Calculated properties

compound & space group & case & method & remark & result \\
\hline
NiMg$_4$O$_5$ & I4/m & - & r²SCAN+U & - & ρ 4.23 g cm⁻³; formation energy with respect to competing phases 3 meV per atom \\
cubic strontium hafnium oxide & Pm-3m & - & DD-r²SCANH with spin-orbit coupling & - & difference between the lowest direct and fundamental band gaps (E$_{dir}$ − E$_g$) in DD-r2SCANH 0.17 eV \\
PdSc$_2$Li & P4/mmm & - & DFT-PBE & - & computed E$_{gap}$ 0.00 eV \\
ZrNa$_2$S$_3$ & C2/m & - & DD-r²SCANH with spin-orbit coupling & - & difference between the lowest direct and fundamental band gaps (E$_{dir}$ − E$_g$) in DD-r2SCANH 0.17 eV \\
Cs3V2O5F4 & P-1 & - & DFT-r2SCAN & - & average volume per atom 20.8 Å³/atom \\
BeAu & Pm-3m & - & DFT-PBE & - & ρ 13.16 g cm⁻³; cohesive energy 3.51 eV/atom; D(E$_F$) 0.24 per eV per atom \\
VMn$_2$Se$_3$ & P6$_3$/mcm & - & DFT-r2SCAN & - & computed E$_{gap}$ 1.43 eV \\
Rb2KMnCl5 & P4/mmm & - & r²SCAN+rVV10 & - & average volume per atom 29.7 Å³/atom \\
Ir3SBr7 & P3m1 & - & DFT-HSE06 & - & computed E$_{gap}$ 2.33 eV \\
Ru$_4$Co$_3$CuO$_{12}$ & Im-3 & - & PBE+U & - & average volume per atom 10.5 Å³/atom \\
Ir$_3$Rh$_3$Y$_2$B & R3m & - & DFT-r2SCAN & - & shear modulus G 103 GPa; E 267 GPa \\
TlPt$_6$Ge & I-42m & - & DFT-r2SCAN & - & magnetic moment per atom 0.00 μ_B/atom \\
Cr2O3F & Amm2 & - & r²SCAN+U & - & ΔE$_f$ -2.37 eV/atom \\
Li$_{14}$Si$_3$B$_3$ & Pm & - & DFT-PBE & - & average volume per atom 14.4 Å³/atom \\
TlAgHgSe3 & Cm & - & r²SCAN+rVV10 & - & ΔE$_f$ -0.21 eV/atom \\
Hg$_2$PtCaSr$_4$ & Fmmm & - & DFT-r2SCAN & - & ΔE$_f$ -0.58 eV/atom \\
W$_2$YAgO$_8$ & P-1 & - & DFT-r2SCAN & - & ρ 7.45 g cm⁻³; formation energy with respect to competing phases 51 meV per atom; cohesive energy 6.23 eV/atom \\
CsGeBr$_2$Cl & Pmn2$_1$ & - & r²SCAN+rVV10 & - & ρ 3.91 g cm⁻³; formation energy with respect to competing phases -3 meV per atom; cohesive energy 3.16 eV/atom \\
Al$_2$FeZr$_4$ & Cmmm & - & DFT-r2SCAN & - & computed E$_{gap}$ 0.00 eV \\
SnPtNd & Pnma & - & DFT-PBE & 4f moments left out & magnetic moment per atom 0.00 μ_B/atom \\
Au$_3$SrSi & I4mm & no spin & DFT-PBE & - & average volume per atom 21.9 Å³/atom \\
SrAlSnH & P3m1 & - & r²SCAN with spin-orbit coupling & - & single-axis share of the spin texture at the conduction band minimum in r²SCAN 86 %; r2SCAN overall share of conduction-band-edge spins along a single axis 48 %; valley splitting energy at the top of the valence band with the r2SCAN meta-GGA 0.000 meV \\
perovskite potassium trifluoronickelate & - & - & DFT-PBE & - & ΔE$_f$ -2.20 eV/atom \\
GaAuZn$_2$O$_4$ & P-3m1 & - & DFT-r2SCAN & - & magnetic moment per atom 0.00 μ_B/atom \\